DFT results

Q: What does TASK on r²SCAN geometries give for Si3Ge (P-4m2) with Pb on 1.04% of the Si sites (3.8×10²⁰ cm⁻³) (ordered alloy, periodic array of neutral dopants, site beside 2 Si and 2 Ge, at the undoped r2SCAN lattice, site symmetry mm2, no spin-orbit coupling) (remark: not checked against measurements; another form is close in energy, and other methods may prefer it)?
A: The energy of the conduction valley at 0.33 along Γ→Z above the CBM, undoped host is 0.254 eV and the variation with doping of Ec − E_CBM for the valley at 0.33 of the way from Γ to Z is -0.005 eV.

Task: estimate the HSE06 on r²SCAN geometries result for Si3Ge (space group P-4m2) with 4.17% of the Si atoms replaced by Tl (1.5×10²¹ cm⁻³) (ordered alloy, charge-neutral dopants repeated periodically, Si_2Ge_2-coordinated site, cell at the pristine-host r2SCAN lattice, site symmetry mm2 (C2v), spin-orbit omitted) (remark: not checked against measurements; another form is close in energy, and other methods may prefer it).
Answer: energy of the conduction valley at 0.33 along Γ→Z above the CBM, undoped host 0.180 eV and variation with doping of Ec − E_CBM for the valley at 0.33 of the way from Γ to Z 0.007 eV

Task: estimate the HSE06 on r²SCAN geometries result for Pb-doped Si3Ge (P-4m2, 2.08% of Si sites substituted, 7.5×10²⁰ cm⁻³) (ordered alloy, charge-neutral dopants repeated periodically, Si_2Ge_2-coordinated site, cell at the pristine-host r2SCAN lattice, site symmetry mm2 (C2v), spin-orbit omitted) (remark: not checked against measurements; another form is close in energy, and other methods may prefer it).
Answer: energy of the conduction valley at 0.33 along Γ→Z above the CBM, undoped host 0.179 eV and variation with doping of Ec − E_CBM for the valley at 0.33 of the way from Γ to Z -0.011 eV